DFT results

According to DFT-PBEsol, the lanthanum nitride LaN (Fm3̄m) (in the unit cell of ThN) has a density of states within about 0.2 eV of the Fermi level of 0.226 states/eV per atom, a mean Fermi velocity of 3.753 10⁵ m/s, a shear modulus (Hill average) of 73.21 GPa, a Young's modulus (Hill average) of 191.4 GPa, an elastic constant C11 of 286.4 GPa and an elastic constant C12 of 105.0 GPa.
At the DFT-PBEsol level, TaWIr6 (P-6m2) (-1% biaxial strain in the (0001) plane) shows a density of states within about 0.2 eV of the Fermi level of 0.467 states/eV per atom, an energy relative to the unstrained cell of 7.300 meV/atom and a mean in-plane stress, positive in tension of -7.868 GPa.
At the WC level, TcCuF6 (R-3) (on the lattice of TcAgF6) (remark: doubtful: the average over energy may be far from the value at the Fermi level itself, and can even change the other way) shows a density of states within about 0.2 eV of the Fermi level of 1.773 states/eV per atom.
According to SCAN, Tl₅AuO₂Se (P4/mmm) has a density of states within about 0.2 eV of the Fermi level of 0.171 states/eV per atom.
At the DFT-r2SCAN level, the lanthanum aluminum ruthenium oxide LaAlRu₂O₆ (R3) (in the unit cell of LaScRu₂O₆) shows a density of states within about 0.2 eV of the Fermi level of 0.431 states/eV per atom, a spin polarisation near the Fermi level of -99.97 % and a largest spin moment on one atom of 1.060 μB.
At the DFT-PBEsol level, Nb₂VNi intermetallic (Ama2) (under uniaxial strain of -0.8% in the [010] direction) shows a density of states within about 0.2 eV of the Fermi level of 1.338 states/eV per atom, an energy relative to the unstrained cell of 0.576 meV/atom and a uniaxial stress, positive in tension of -1.657 GPa.
At the DFT-PBEsol level, Ca₂SnPbAsP (P4mm) ((001)-plane biaxial strain: +3%) shows a density of states within about 0.2 eV of the Fermi level of 0.252 states/eV per atom, an energy relative to the unstrained cell of 16.26 meV/atom and a mean in-plane stress, positive in tension of 3.116 GPa.
At the DFT-HSE06 level, the tantalum cobalt silicide TaCo₃Si₅ (I4̄m2) shows a density of states within about 0.2 eV of the Fermi level of 0.227 states/eV per atom.
According to TPSS, Co₂PtAl₃ intermetallic (P4/mmm) has a density of states within about 0.2 eV of the Fermi level of 0.319 states/eV per atom.
At the DFT-PBEsol level, the potassium palladium phosphide K₄PdP₂ (R3̄m) shows a density of states within about 0.2 eV of the Fermi level of 0.880 states/eV per atom.
At the MN12-SX level, the cobalt silicide Co₃Si (P6₃/mmc) (under uniaxial strain of +3% in the [11̄00] direction) shows a density of states within about 0.2 eV of the Fermi level of 0.368 states/eV per atom.
At the HSE12 level, Y₂ZnIn intermetallic (P4/mmm) shows a density of states within about 0.2 eV of the Fermi level of 0.433 states/eV per atom and a mean Fermi velocity of 5.317 10⁵ m/s.